DFT results

With harmonic transition-state theory on RPBE//rev-vdW-DF2, we obtain for the reaction AlCl2F* → AlCl2* + F* on Al/Ir-terminated IrAl(110) (remark: the saddle is mainly another motion than the bond's breaking) a log10 of the forward rate constant in s⁻¹ at 200 °C of 2.4, a log10 of the forward rate constant in s⁻¹ at 300 °C of 4.3, a log10 of the forward rate constant in s⁻¹ at 400 °C of 5.6, a log10 of the backward rate constant in site⁻¹ s⁻¹ at 300 °C and unit coverages of 8.4 and a log10 of the reaction probability per incident gas molecule at 300 °C of -2.1. Calculations on CH3CCH2* → CH3CCH* + H* on the Si-terminated C54-TiSi2(111) surface with harmonic transition-state theory on rev-vdW-DF2 (remark: this method missed its lab check on barriers) yield a log10 of the forward rate constant in s⁻¹ at 200 °C of 7.7, a log10 of the forward rate constant in s⁻¹ at 300 °C of 8.6, a log10 of the forward rate constant in s⁻¹ at 400 °C of 9.3 and a log10 of the backward rate constant in site⁻¹ s⁻¹ at 300 °C and unit coverages of 7.1. Calculations on dissociation of adsorbed B2 into 2 adsorbed B atoms on Mo(321) with harmonic transition-state theory on r2SCAN+rVV10//rev-vdW-DF2 (remark: the same calculation in rev-vdW-DF2 missed its lab check on barriers) yield a log10 of the forward rate constant in s⁻¹ at 200 °C of 0.9, a log10 of the forward rate constant in s⁻¹ at 300 °C of 3.0, a log10 of the forward rate constant in s⁻¹ at 400 °C of 4.5 and a log10 of the backward rate constant in site⁻¹ s⁻¹ at 300 °C and unit coverages of 4.5. With harmonic transition-state theory on r2SCAN+rVV10//rev-vdW-DF2, we obtain for CH3CHC* → CH2CHC* + H* on the Si-terminated NiSi2(111) surface (remark: the same calculation in rev-vdW-DF2 missed its lab check on barriers) a log10 of the forward rate constant in s⁻¹ at 200 °C of 2.5, a log10 of the forward rate constant in s⁻¹ at 300 °C of 4.4, a log10 of the forward rate constant in s⁻¹ at 400 °C of 5.7 and a log10 of the backward rate constant in site⁻¹ s⁻¹ at 300 °C and unit coverages of 2.2. With harmonic transition-state theory on rev-vdW-DF2, we obtain for the reaction PhEt* + O* → cyclo[C(CHCH3)CHCHCHCHCH]* + OH* on Ru(0001) (PhEt: ethylbenzene) (remark: this method missed its lab check on barriers; a lower path, on which other bonds change too, may exist) a log10 of the site-normalized forward rate constant in s⁻¹ at unit coverages, 200 °C of -1.4, a log10 of the site-normalized forward rate constant in s⁻¹ at unit coverages, 300 °C of 1.1, a log10 of the site-normalized forward rate constant in s⁻¹ at unit coverages, 400 °C of 2.8 and a log10 of the backward rate constant in site⁻¹ s⁻¹ at 300 °C and unit coverages of 2.3. With harmonic transition-state theory on optB88-vdW//rev-vdW-DF2, we obtain for AlH(CH3)2Br* → AlH(CH3)2* + Br* on the Al-terminated Al3Ta(110) surface (remark: the same calculation in rev-vdW-DF2 missed its lab check on barriers; the barrier may be too low, as DFT didn't follow the whole path) a log10 of the forward rate constant in s⁻¹ at 200 °C of 4.5, a log10 of the forward rate constant in s⁻¹ at 300 °C of 5.7, a log10 of the forward rate constant in s⁻¹ at 400 °C of 6.6 and a log10 of the backward rate constant in site⁻¹ s⁻¹ at 300 °C and unit coverages of 5.4. Calculations on the reaction CCCHCHO* → CCCHCO* + H* on Cu(111) with harmonic transition-state theory on RPBE//rev-vdW-DF2 yield a log10 of the forward rate constant in s⁻¹ at 200 °C of 4.1, a log10 of the forward rate constant in s⁻¹ at 300 °C of 5.7, a log10 of the forward rate constant in s⁻¹ at 400 °C of 6.9 and a log10 of the backward rate constant in site⁻¹ s⁻¹ at 300 °C and unit coverages of 13.1. With harmonic transition-state theory on optB88-vdW//rev-vdW-DF2, we obtain for the transfer of one H atom from adsorbed cyclo[CH2CH2CHCHCH] to the Al-terminated (110) face of Al3Ti to leave adsorbed CpH (remark: the same calculation in rev-vdW-DF2 missed its lab check on barriers) a log10 of the forward rate constant in s⁻¹ at 200 °C of 3.6, a log10 of the forward rate constant in s⁻¹ at 300 °C of 5.3, a log10 of the forward rate constant in s⁻¹ at 400 °C of 6.5 and a log10 of the backward rate constant in site⁻¹ s⁻¹ at 300 °C and unit coverages of 7.7.